Computed values

r2SCAN+rVV10 gives Cs3Np2ZrSe6 (space group C2/m) a total magnetic moment per atom of 0.0 μB/atom.
r2SCAN+rVV10 predicts that rhombohedral Ba3GdInS6 (space group R-3c) has an effective density of states in the valence band at 300 K of 2.5e+20 cm⁻³, a VB1–VB2 splitting in the spin channel of the VBM of 0.00 eV and an absolute VBM↑–VBM↓ separation of 0.01 eV.